DFT results

## S at the Σ3(112)[1$\bar{1}$0] symmetric tilt GB in fcc Rh, number of solute atoms per unit GB area = 1.41 nm⁻²
RPBE results
remark: the same calculation in r2SCAN missed its lab check
segregation energy at the most stable site, relative to the most stable site in bulk Rh (negative = bound): -1.16 eV